[r²SCAN+rVV10] α-cristobalite SiO2(101) with single silanols (one OH per surface Si) at 4.9 per nm², reaction O-Cr(acac)2* + H2O → O-Cr(OH)(acac)* + Hacac (co-reactant's ligand exchange; following O-H* + Cr(acac)3 → O-Cr(acac)2* + Hacac; the grafted Cr is bonded to one O and one OH of the surface), 1.63 nm² surface cell (remark: the saddle may be that of another motion): q_Bader of the reacting Cr atom at the TS = 1.93 e
[transition-state theory on rev-vdW-DF2//r²SCAN+rVV10] OH-terminated amorphous HfO2 (6.7 OH nm⁻²), reaction O-AlCl2* + H2O → O-AlCl(OH)* + HCl (co-reactant's ligand exchange; following O-H* + AlCl3 → O-AlCl2* + HCl; the grafted Al is bonded to one O and one OH of the surface), 1.19 nm² supercell (remark: r2SCAN+rVV10 missed its lab check on barriers; a lower path may exist; one patch of a glass that a learned potential made; the barrier may be largely the molecule's release from another site; the products lie above the transition state): base-10 log of the elementary-step rate constant, in s⁻¹, from the adsorbed initial state at 300 °C = 4.1, base-10 log of the elementary-step rate constant, in s⁻¹, from the adsorbed initial state at 400 °C = 5.5